* pristine Ru(0001), reaction [C5H6O2]H* + HfCl4 → [C5H6O2]HfCl3* + HCl at a full inhibitor layer of acetylacetone (enol) (bound by Hacac → C5H7O2* + ½ H2; 2.5 per nm²), 1.57 nm² cell: optB88-vdW//r2SCAN+rVV10 (remark: not checked against measurements) energy of the transition state with respect to the separated reactants 0.04 eV, E_a from the adsorbed state 1.30 eV, E(separated products) − E(separated reactants) -0.58 eV
* a-SiO2 with an OH site density of 4.1 sites/nm², reaction Ru(C6H6)(chd) → Ru(C6H6)* + chd (Ru(C6H6)(chd) = (benzene)(1,3-cyclohexadiene)ruthenium) at a full inhibitor layer of acetic acid (bound by AcOH + OH* → C2H3O2* + H2O; 3.4 per nm²), less one molecule per cell,, 1.45 nm² cell: HSE06-D3(BJ)//r2SCAN+rVV10 (remark: not checked against measurements; from a constrained structure, not a true saddle; one patch of a glass that a learned potential made; the constraint may raise the top; the slab has a lower form; the true top may be higher) energy of the transition state with respect to the separated reactants 2.48 eV, E_a from the adsorbed state 3.29 eV, shift of the transition-state energy by the inhibitor, inhibited less uninhibited surface, each at its best site 1.77 eV
* a-Al2O3 with an OH site density of 7.2 sites/nm², reaction O-H* + SiH3Cl → O-SiH3* + HCl, 1.11 nm² cell: ωB97M-V//r2SCAN+rVV10 (remark: r2SCAN+rVV10 missed its lab check on barriers; a higher saddle may lie on the way; one patch of a glass that a learned potential made; other bonds change too; the saddle may be that of another motion; the slab has a lower form) energy of the transition state with respect to the separated reactants -0.46 eV
* amorphous Si3N4 with 4.3 NH2 and 4.3 NH per nm², reaction N-H* + Mo(NMe2)4 → N-Mo(NMe2)3* + HNMe2 (Mo(NMe2)4 = tetrakis(dimethylamido)molybdenum) at a full inhibitor layer of acetylacetone (enol) (bound by Hacac + NH2* → C5H7O2* + NH3; 3.4 per nm²), 1.16 nm² cell: optB88-vdW//r2SCAN+rVV10 (remark: not checked against measurements; from a constrained structure, not a true saddle; its edge-sharing tetrahedra may be unusually reactive; its electronic state is in doubt; one patch of a glass that a learned potential made; the slab has a lower form) energy of the transition state with respect to the separated reactants 6.25 eV, E_a from the adsorbed state 7.41 eV, shift of the transition-state energy by the inhibitor, inhibited less uninhibited surface, each at its best site 6.53 eV
* pristine W(110), reaction Mo(cht)(CO)3 → Mo(cht)(CO)2* + CO* (Mo(cht)(CO)3 = tricarbonyl(cycloheptatriene)molybdenum) at a full inhibitor layer of bis(dimethylamino)dimethylsilane (bound by SiMe2(NMe2)2 → SiC4H12N* + C2H6N*; 1.3 per nm²), 1.48 nm² cell: rev-vdW-DF2//r2SCAN+rVV10 (remark: not checked against measurements; from a constrained structure, not a true saddle; the inhibitors move aside, over an unknown barrier; the top may be a constrained point on the way into the layer) energy of the transition state with respect to the separated reactants 1.42 eV, shift of the transition-state energy by the inhibitor, inhibited less uninhibited surface, each at its best site 6.64 eV